Computed values

Compound	Space group	Theory	Result
KEu(SeO4)2	P-1	DFT-r2SCAN	CBM effective mass 25.00 mₑ
C16H18N4S2	P2_1/c	r2SCAN+rVV10	formation energy -0.04 eV per atom
MnPt5Bi	P4/mmm	DFT-r2SCAN	magnetization 0.45 T; DOS spin polarization at EF 6 %
LiMn2ZrSe6	P-3m1	DFT-HSE06	theoretical Eg 0.00 eV
Sr2Pt3ZnAl4	P-4m2	DFT-r2SCAN	density of electronic states at εF 0.52 per eV per atom
SrMgI4	P2/m	r2SCAN+rVV10 shifted to the HSE06 gap	refractive index n (λ → ∞) 1.97; high-frequency relative permittivity 3.89; refractive index at 589 nm 2.03; double refraction at long wavelengths 0.037; birefringence (λ = 589 nm) 0.043; constringence 23
ScMgHfAg	P4mm	DFT-r2SCAN	Bader volume averaged over Sc sites 12.9 Å³; Bader volume averaged over Mg sites 7.8 Å³; Bader volume averaged over Hf sites 33.8 Å³; Bader volume averaged over Ag sites 28.8 Å³
ScPd6Sn2	C2/m	DFT-r2SCAN	volume-specific absorption cross-section σ_abs/V of a small sphere in H₂O (400–700 nm) 19 μm²/μm³; volume-specific absorption cross-section σ_abs/V of a small sphere in H₂O (700–1350 nm) 5.2 μm²/μm³
Ta2Pd9Sn	P4/mmm	DFT-r2SCAN	Sn 5p electron count per atom (filled states) 2.7; Sn 5p-band center vs. EF (occupied states) -3.95 eV
Ag5CrBr8	Cmmm	r2SCAN+U+rVV10	closest Cr–Br contact distance 2.54 Å; closest Ag–Br contact distance 2.79 Å
Sr2Sc2O5	P4/mmm	r2SCAN shifted to the HSE06 gap	ordinary refractive index at 589 nm 1.96; index of refraction for c-polarized light (589 nm) 1.95
KCrO2	P6_3/mmc	r2SCAN+U	⟨μ_spin(Cr)⟩ including induced moments 3 Bohr magnetons
Y3SeO7	C222_1	DFT-r2SCAN	theoretical Eg 0.00 eV
Cs3Mn2Cl2F5	I4/mmm	r2SCAN+U	closest Mn–F contact distance 2.09 Å; closest Mn–Cl contact distance 2.51 Å; closest Cs–F contact distance 3.08 Å
ScRuGa2	P2_1/m	DFT-r2SCAN	shear modulus 53.7 GPa; elastic modulus 141 GPa; Poisson's ratio ν 0.31; calculated density 7.24 g cm⁻³; bulk modulus 126 GPa; universal anisotropy factor AU 0.73
VFe3Rh4	Pmma	DFT-r2SCAN	magnetization 1.23 T; DOS spin polarization at EF -73 %